Computed values

## clean (0001) surface of Ru, reaction F* + SiF3* → SiF4 (ligand's removal by a reducing agent's fragment; following SiF4 → SiF3* + F*; the grafted Si is bonded to three Ru of the surface), 1.01 nm² cell
rev-vdW-DF2//r²SCAN+rVV10 results
remark: not checked against measurements
energy change of reaction, final state = separated products: 0.15 eV
E_rxn, adsorbed final state, no desorption: 0.19 eV
ΔE_des of the gaseous product: -0.04 eV

## OH-terminated α-cristobalite SiO2(101), 4.9 single SiOH/nm², reaction O-SiH3* + H2O → O-SiH2(OH)* + H2 (co-reactant's ligand exchange; following O-H* + SiH3(NiPr2) → O-SiH3* + HNiPr2; the grafted Si is bonded to one O of the surface), 1.63 nm² cell
HSE06-D3(BJ)//r²SCAN+rVV10 results
remark: r2SCAN+rVV10 missed its lab check on barriers
activation barrier from the adsorbed state: 1.34 eV
transition state energy with respect to the isolated reactants: 0.64 eV
activation energy of the reverse reaction starting from the adsorbed products: 1.96 eV